Simulation summary

Al3In3P5As (space group No. 1)
functional: DFT-PBE
mean distance from Al to its 4 nearest neighbours: 2.416 Å

B2PSb (11-20) surface (space group No. 156), 8.7 Å thick
functional: DFT-r2SCAN
remark: doubtful: it includes the strain energy of another functional's geometry
surface energy: 0.88 J/m²

ordered CuGaS1.5Se0.5 (space group No. 5)
functional: DFT-PBE
theoretical widest gap near the Fermi level: 0.622 eV
theoretical gap between filled and empty levels: 0.622 eV
experiment: CuGaS1.5Se0.5 (alloy, I-42d): optical gap = 2.14 eV (absorption)

NiAgCu2 (space group I-4m2), (100) surface, 7.4 Å film
functional: DFT (LDA)
density of states within about 0.2 eV of the Fermi level: 0.633 states/eV per atom

Pd4Se (001) surface (space group No. 114), 5.6 Å thick
functional: DFT-r2SCAN
remark: doubtful: it includes the strain energy of another functional's geometry
surface energy: 1.03 J/m²

ordered Hf0.2Zr0.8N (space group No. 87), neutral vacant Zr site, 30-atom cell, chemical potentials of the pure elements
functional: MACE-MPA-0 (machine-learned potential)
defect formation energy: 2.59 eV

TiMoNH (11-20) surface (space group No. 160), 4.4 Å thick
functional: DFT (LDA)
work function: 3.74 eV

NbNO (space group I41md), (100) surface, 5.9 Å film
functional: DFT-PBEsol
ionization potential: 6.27 eV